At the HSE06 hybrid DFT level, Cd2 Ga1 Li1 S1 Se3 (space group Cm) (remark: doubtful: it includes the strain energy of another functional's geometry) shows an energy of mixing from LiCd2GaS4 and LiCd2GaSe4 in the I-42m structure of 3.091 meV/atom. At the r2SCAN-L level, Cd2 Ga1 Li1 S2 Se2 (space group Fmm2) shows an energy of mixing from LiCd2GaS4 and LiCd2GaSe4 in the I-42m structure of 5.852 meV/atom.